Ce2Pd2Cd, (100) film, approximately 12 Å thick / GGA-PBEsol / average DOS within approximately ±0.2 eV of the Fermi level: 3.038 states/eV per atom / spin polarisation near the Fermi level: 61.40 % / maximum atom-resolved spin moment: 0.967 μ_B